* ordered Ge0.5Si0.5O2 (P-42_1m), neutral O self-interstitial, supercell of 24 atoms: LAK theoretical largest energy gap near the Fermi level 4.292 eV, theoretical HOMO-LUMO energy gap ΔE_HL 4.292 eV